Calculated properties

With PBEsol on r2SCAN geometries, we obtain for O on N's site (4.2 Å into the electrode from the electrode's outer plane; nearest its centre are O at 0.0 Å, Ti at 2.2 Å and Ti at 2.2 Å) in a stack of a-HfO2 between two TiN(001) contacts (remark: atoms' shifts narrowly missed their lab check; one small model of the interface; the stack has a lower, rebuilt form) a defect-induced Ti 2p core-level binding energy shift (initial-state approximation, mean of 6 atoms at 2.2 Å from the defect centre) of 0.03 eV, a defect-induced initial-state N 1s core-level shift for one atom 2.9 Å from the defect center of 0.03 eV and a defect-induced N 1s core-level binding energy shift (initial-state approximation, mean of 9 atoms at 3.0 Å from the defect centre) of 0.04 eV.